Simulation summary

1. Mg3Ni2Ga [No. 227], neutral C at an interstitial site, 24 atoms per supercell: optB88-vdW near-Fermi-level density of states (DOS, window half-width ≈ 0.4 eV) 0.430 states/eV per atom